DFT results

ZrNbCu$_{2}$Sn$_{4}$ (Cm, #8), pressure: 8 GPa | r2SCAN+rVV10 | density of states within about 0.4 eV of the Fermi level: 0.289 states/eV per atom
BaCaPb (P4/nmm, #129) | HSE | bulk modulus: 26 GPa
Ba$_{2}$HgAs$_{2}$ (Cmc2$_{1}$, #36), (001) in-plane biaxial strain of -1.6% | HSE | computed band gap: 0.64 eV
Mn$_{3}$Ni (I4/mmm, #139) | MEAM (force field) | shear modulus (Hill average): 47.61 GPa | Young's modulus (Hill average): 128.8 GPa | elastic constant C11: 188.3 GPa | elastic constant C12: 124.9 GPa | elastic constant C13: 124.3 GPa | elastic constant C33: 187.2 GPa